Simulation summary

Formula & Space group & System & Theory & Remark & Result \\
\hline
Zr$_3$CoAu intermetallic & C2/m, #12 & - & r²SCAN & - & Au quadrupolar coupling magnitude 63.7 MHz; highest ν$_{NQR}$(Au) 33.8 MHz \\
La3AuAl3 & C2/m & 197Au Mössbauer spectrum & r²SCAN & - & Au Mössbauer ΔE$_Q$ 1.77 mm/s; Au-site V$_{zz}$ 16.5 ×10²¹ V/m²; electric field gradient asymmetry η at the gold nucleus 0.28 \\
wurtzite gallium nitride & P6$_3$mc, #186 & As incorporated on the N sublattice, in the growth that favours it most & r2SCAN with HSE06 band edges & - & formation energy with the Fermi level at midgap 3.08 eV \\
AlGaN$_2$(10$\bar{1}$0) with an YRh$_5$ overlayer & - & - & r2SCAN with HSE06 band edges & this method failed its lab check & φ$_{Bn}$ 2.21 eV; φ$_{Bp}$ 1.97 eV \\
barium zinc iridium oxide (Ba$_3$ZnIr$_2$O$_9$) & P6$_3$/mmc, #194 & 193Ir Mössbauer spectroscopy & r²SCAN & - & Ir Mössbauer ΔE$_Q$ 3.18 mm/s; Ir-site V$_{zz}$ 20.6 ×10²¹ V/m²; electric field gradient asymmetry η at the iridium nucleus 0.02 \\
Mg$_4$PdPt intermetallic & C2/m, #12 & - & r²SCAN & - & Pt-site V$_{zz}$ -2.21 ×10²¹ V/m²; electric field gradient asymmetry η at the platinum nucleus 0.86 \\
ruthenium iridium telluride (RuIrTe$_6$) & P$\bar{1}$, #2 & - & r2SCAN+rVV10 & - & electric field gradient asymmetry η at the ruthenium nucleus 0.29; Ir-site V$_{zz}$ 3.98 ×10²¹ V/m²; electric field gradient asymmetry η at the iridium nucleus 0.80 \\
La$_2$Ir$_2$In intermetallic & P4/mbm, #127 & - & r²SCAN & - & electric field gradient asymmetry η at the lanthanum nucleus 0.34; Ir-site V$_{zz}$ 19.0 ×10²¹ V/m²; electric field gradient asymmetry η at the iridium nucleus 0.51 \\
Y$_5$Ni$_2$Au$_2$ intermetallic & Cmce, #64 & - & r²SCAN & - & Au-site V$_{zz}$ -26.8 ×10²¹ V/m²; electric field gradient asymmetry η at the gold nucleus 0.25; Au quadrupolar coupling magnitude 354 MHz; highest ν$_{NQR}$(Au) 179 MHz \\
cesium lithium neptunium selenide (CsLiNpSe$_3$) & Cmcm, #63 & - & r2SCAN+rVV10 & - & computed energy gap including spin-orbit interaction 0.72 eV \\
Bi(0001)–MgO(001) interface & - & - & r2SCAN+rVV10 & - & vertical distance across the interface 3.25 Å \\
amorphous Si$_{0.4}$N$_{0.4}$O$_{0.2}$ & - & Pd incorporated on the Si site, mean over sites & HSE06 & this method missed its lab check in oxides; a learned potential made the glass & vertical transition level (+1 → 0) relative to the valence band maximum 1.54 eV; vertical charge transition level below the CBM, charge +1 to 0 3.27 eV; vertical transition level (0 → -1) relative to the valence band maximum 3.22 eV; vertical charge transition level below the CBM, charge 0 to -1 1.59 eV \\
1L-BiTeI/1L-Cu$_2$WS$_4$ & - & - & r2SCAN+rVV10 with HSE06 band edges & this method failed a lab check: barrier for holes & valence band offset E$_v$(Cu$_2$WS$_4$) − E$_v$(BiTeI) -0.058 eV \\
CoIr intermetallic & P$\bar{6}$m2, #187 & - & r²SCAN & - & Ir quadrupolar coupling magnitude 8.82 MHz; highest ν$_{NQR}$(Ir) 4.41 MHz \\
Ir(110)/1L GaSe junction & - & - & r2SCAN+rVV10 & - & vacuum level change (sheet-covered minus bare surface) -0.674 eV \\
Bi$_3$(TeO$_6$)(BO$_3$) & P6$_3$, #173 & Pb incorporated on the Bi sublattice, in the growth that favours it most & r2SCAN with HSE06 band edges & further charges may be stable & defect formation energy of the +1 charge state for E$_F$ at the valence band edge -0.11 eV \\